Computed values

Cs$_2$InCrI$_3$Cl$_3$ (space group No. 42); optPBE-vdW (remark: doubtful: it includes the strain energy of another functional's geometry); energy of mixing from Cs2InCrCl6 and Cs2InCrI6 in the Fm-3m structure: 20.10 meV/atom